Computed values

| Crystal | Symmetry | Theory | Remark | Formation energy referenced to the Pm phases of Ge3Si3N8 and C3Si3N8 [meV/atom] |
|---|---|---|---|---|
| ordered Ge0.5Si1.5CN4 | Pm | r²SCAN | doubtful: the cell and its end members may not have kept one structure | -34.73 |
| Ge2CSi3N8 | Pm | SCAN | doubtful: it includes the strain energy of another functional's geometry | -4.289 |